α-cristobalite SiO2(101) at a hydroxyl coverage of 4.9 nm⁻² (one OH per silanol Si), reaction O-Ge(OMe)3* + Te(SiMe3)2 → O-Ge(OMe)2(Te(SiMe3))* + SiMe3(OMe) (ligand swap with a co-reactant; following O-H* + Ge(OMe)4 → O-Ge(OMe)3* + MeOH; the grafted Ge is bonded to one O of the surface), 1.63 nm² cell by HSE06-D3(BJ)//r²SCAN+rVV10 with a ωB97M-V cluster correction (remark: not checked against measurements) => energy change on reactant adsorption (adsorbed minus separated) -0.97 eV, ΔE from infinitely separated reactants to infinitely separated products -1.17 eV, ΔE (separated reactants → adsorbed products, before desorption) -1.73 eV, ΔE for desorption of the volatile product 0.55 eV